Calculated properties

With r²SCAN-D4//ωB97X-D3(BJ), we obtain for the gas-phase electron-impact dissociative ionization Mn(O2CH) + e⁻ → O2CH⁺ (rearranged) + Mn + 2e⁻ (remark: not checked against measurements) a thermochemical threshold energy at 0 K of 11.83 eV. With DFT-r2SCAN, we obtain for Pt substituting for Ru at the I2 intrinsic stacking fault on (0001) in Ru (space group P6_3/mmc, #194) (remark: not checked against measurements) a segregation energy (on the site nearest the fault plane, negative if bound) of -0.359 eV. Calculations on Zn on W's site in 2H-WS2 (space group P63/mmc) with r²SCAN+rVV10 with HSE06 band edges (remark: a lower state may be missing) yield a zero phonon line (hole capture at charge -2) of 1.08 eV, a relaxation energy (hole capture at charge -2) of 0.05 eV and an emission width at 300 K (hole capture at charge -2) of 0.12 eV. With transition-state theory on rev-vdW-DF2//r²SCAN+rVV10, we obtain for aniline adsorbed on amorphous InGaZnO4 surface bearing 6.9 OH groups per nm² (simulation cell cross-section 1.16 nm²) (remark: not checked against measurements; one patch of a glass that a learned potential made; the slab has a lower form) a Arrhenius activation energy of molecular desorption (250 °C) of 0.86 eV, a log10 of the rate constant of molecular desorption in s⁻¹ (150 °C) of 8.2, a log10 of the rate constant of molecular desorption in s⁻¹ (250 °C) of 10.2, a log10 of the rate constant of molecular desorption in s⁻¹ (350 °C) of 11.5 and a log10 of the rate constant of molecular desorption in s⁻¹ (450 °C) of 12.4. Calculations on an O atom (neighbours Ga at 1.87 Å (which has 4 O), Zn at 1.98 Å (4 O), Zn at 1.99 Å (4 O), In at 2.54 Å (4 O); 3.35 Å from the defect) at an O vacancy (charge 0; the missing O was bonded to 2 In and 1 Ga; nearest metals Ga at 1.5 Å, In at 1.8 Å, In at 2.5 Å, Ga at 3.4 Å and Zn at 3.5 Å) in amorphous In-Ga-Zn oxide (In:Ga:Zn = 3:1:2) with r²SCAN with half a core hole (remark: such values missed their lab check; a learned potential made the glass) yield a shift of the onset of the O K-edge absorption (relative to the same atom without the defect) of -0.76 eV and a shift of the centroid of the O K-edge absorption (relative to the same atom without the defect) of 0.06 eV. Calculations on interstitial Cl in zinc-blende GaAs (space group F-43m) with DFT-r2SCAN yield a Bader charge of the Cl atom (defect charge +1) of -0.59 e and a Bader charge of the Cl atom (defect charge -1) of -0.76 e. With DFT-r2SCAN, we obtain for interstitial Au (Au_{i}) diffusion in NTi (space group Fm-3m, #225) a Bader charge of Au (at the transition state) of 0.07 e, a magnetic moment of Au (at the transition state) of 0.0 μB, a relaxation volume (at the transition state) of 29.6 Å³, a shortest Au-N distance (at the transition state) of 1.93 Å and a shortest Au-Ti distance (at the transition state) of 2.23 Å. With ωB97M-V//ωB97X-D3(BJ), we obtain for gaseous Mo(tBu)Cl5 (name: (tert-butyl)pentachloromolybdenum) (remark: spin-contaminated; lacks the spin-orbit correction; the neutral has a lower form) a change in the anion's energy on relaxing from the neutral's geometry (the anion is rearranged) of -0.63 eV. Calculations on Al0.67Sc0.33N (wurtzite), Ga content 8.33% of cation sites ((0001) thin film under -2% biaxial strain, one quasirandom Al28Sc16Ga4N48 supercell) with r²SCAN+rVV10 (remark: not checked against measurements) yield a lattice constant a of 3.201 Å and a lattice constant c of 5.138 Å. With DFT-r2SCAN, we obtain for the hcp-Ru(0001)/fcc-Ir(111) heterointerface (listed from the bottom up, strained by up to 0.3%, each crystal's close-packed rows turned from the last one's by 22°) (remark: an idealized interface) an interlayer spacing (between the lower Ru and the upper Ir) of 2.15 Å and a shortest Ru-Ir distance (between the lower Ru and the upper Ir) of 2.62 Å. Calculations on rutile TiO2 with 1 Si for Ti in 8 formula units ((101) film clamped to the lattice of SnO2, space group P1, the ideal rutile cell's axes) with DFT-PBEsol (remark: the same calculation in r2SCAN+rVV10 missed its lab check; the cell is polar, so this may be a frozen ferroelectric's response; r2SCAN+rVV10 missed a lab check of how strain shifts anatase's soft mode; undoped rutile TiO2 comes out much too soft) yield a soft-mode frequency along a of 70 cm-1, a soft-mode frequency along b of 70 cm-1, a soft-mode frequency along c of 124 cm-1, a soft-mode share of the ionic permittivity along a of 0.22, a soft-mode share of the ionic permittivity along b of 0.46 and a soft-mode share of the ionic permittivity along c of 0.14. Calculations on Ti-doped tetragonal ZrO2 (P42/nmc) with 12.5% of the cation sites substituted (coherent with the (111) plane of the polar phase at -2% biaxial strain, in its own most stable orientation, one SQS supercell (Zr28Ti4O64)) with DFT (LDA) (remark: not checked against measurements; the tetragonal cell is distorted, and is tetragonal only on average) yield a shortest edge of the pseudocubic cell of 5.002 Å, a middle edge of the pseudocubic cell of 5.011 Å and a longest edge of the pseudocubic cell of 5.130 Å. Calculations on a struck Mg lattice atom in MgO (space group Fm-3m, #225) (one 39.1 eV recoil event along [-0.03 0.87 1] in a 184-atom cell at 0 K, 6-fold coordinated by O, launched 41° from the vector to a bonded neighbour, initial line of flight passing 0.2 Å from the Mg atom 3.0 Å ahead) with RPBE on r²SCAN geometries (remark: not checked against measurements) yield a potential energy over the perfect crystal's (at the trajectory's highest frame) of 24.68 eV. With rev-vdW-DF2, we obtain for TaF5 adsorbed on the clean C54 TiSi2(001) surface (coverage 0.64 per nm², reacted: split into TaF4 (on Si and Ti) and F (on Ti), 1 Ta-F bond opened) (remark: not checked against measurements; the thin slab distorts; counts from the monomer, though the vapour can be largely dimers; the surface is metastable, as it has a lower form; other products may be lower) a reactive adsorption energy from the gas (negative if exothermic) of -3.41 eV. Calculations on the ZnF/Rh(111) adsorption system with rev-vdW-DF2 (remark: this method missed its lab check) yield a formation energy (against Zn(s), HF(g) and H2(g)) of -1.05 eV. With r²SCAN ΔSCF on HSE06 geometries, we obtain for an O atom (bonded to 1 Ge at 1.73 Å and 2 Hf at 2.11 to 2.37 Å; 1.1 Å into the amorphous HfO2 from the interface) in a stack of HfO2 layer on the (001) surface of germanium (remark: atoms' shifts narrowly missed their lab check; one small model of the interface) a core-level O 1s binding-energy shift (relative to the mean line inside the amorphous HfO2) of 0.11 eV. Calculations on the gas-phase abstraction Rh(Me-amd)(CO)2 + OH → Rh(CH3NC(CH2)NCH3)(CO)2 + H2O (Me-amd: N,N'-dimethylacetamidinate) with ωB97X-D3(BJ) yield a C-H distance (reacting bond in the first reactant) of 1.10 Å, a C-H Mayer bond order (reacting bond in the first reactant) of 0.94, a Hirshfeld charge on the Rh in the first reactant of 0.22 e and a Hirshfeld charge on the C at the reaction site in the first reactant of -0.10 e. With r²SCAN+rVV10, we obtain for the etch step (*O)3SiF + HF(g) + H2O(g) → (*O)2SiF2 + *OH + H2O(g) (HF breaking the Si-O back bond, with H2O as the proton's relay) on amorphous SiO2 surface bearing 1.4 free OH groups per square nanometer (Si site with initial bond lengths Si-F 1.58 Å and Si-O 1.62, 1.64, 1.66 Å, breaking the 1.66 Å bond, 1.45 nm² cell) (remark: one patch of a glass that a learned potential made; one site of one small amorphous model; the surface is metastable, as it has a lower form; charges from the smooth valence density) a Bader charge of the reacting Si atom at the transition state of 3.25 e and a Bader charge of the reacting F atom at the transition state of -0.81 e. Calculations on SnCl4 adsorbed on bare Co(0001) (coverage 1.19 per nm², reacted: split into Sn (on Co) and 4 × Cl (on Co), 4 Sn-Cl bonds opened) with r²SCAN+rVV10 yield a nonlocal dispersion term of the adsorption energy of -0.91 eV. With ωB97M-V/SMD//B3LYP-D4, we obtain for the wet-etch step in which aqueous HF2⁻ breaks the Ge-O bond of the GeO2 cluster model GeF3-OGe(OH)3 (3 added explicit waters, c(etchant) = 1 mol/L, along the associative path) (remark: this method missed its lab check) a Gibbs energy barrier at 25 °C (largest rise from the reactants or any minimum reached first, even off the path) of 48.0 kJ/mol and a log10 of the Eyring rate per bond in s⁻¹ (25 °C, 1 mol/L of etchant) of 4.4. Calculations on cyclo[CH(O)CHCHCHCH]* → C5H5* + O* on the Ni(111) surface with RPBE//rev-vdW-DF2 yield an activation barrier from the adsorbed reactant of 0.48 eV. With LAK ΔSCF on r²SCAN geometries, we obtain for an In atom (with a share of the trapped electrons; neighbours O at 2.12, 2.15 and 2.23 Å; nearest metal Ga at 2.67 Å; 1.44 Å from the defect) at an O vacancy (charge 0; the missing O was bonded to 2 In, 1 Ga and 1 Zn; nearest metals In at 1.4 Å, Ga at 1.6 Å, In at 2.5 Å, Zn at 2.6 Å and Ga at 3.7 Å) in amorphous In-Ga-Zn-O (In:Ga:Zn = 1:3:2) (remark: not checked against measurements; a learned potential made the glass) a core-level In 3d binding-energy shift (relative to its element's mean in the defect-free film) of -0.01 eV. Calculations on Co(SiH3)(CO)2 → Co(CO)2 + SiH3 (gas phase) with B2GP-PLYP-D3(BJ)//ωB97X-D3(BJ) (remark: not checked against measurements; the double hybrid and the other functionals disagree; a ground state's spin is unsure; spin-contaminated) yield a bond dissociation energy at 0 K of 1.02 eV. Calculations on As on C's site in 3C-SiC (space group F-43m) (charge +1, no free-carrier scattering, 1e20 defects/cm³) with PBEsol (partly with r²SCAN force constants) + T-matrix and Boltzmann transport (remark: the same calculation in r2SCAN missed its lab check on dopants that give free carriers; the defect's scattering is probably a little low) yield a mean phonon-defect scattering rate (2 THz) of 0.56 ns⁻¹, a mean phonon-defect scattering rate (3 THz) of 4.8 ns⁻¹, a mean phonon-defect scattering rate (4 THz) of 44 ns⁻¹, a mean phonon-defect scattering rate (6 THz) of 180 ns⁻¹, a mean phonon-defect scattering rate (8 THz) of 110 ns⁻¹ and a mean phonon-defect scattering rate (12 THz) of 84 ns⁻¹.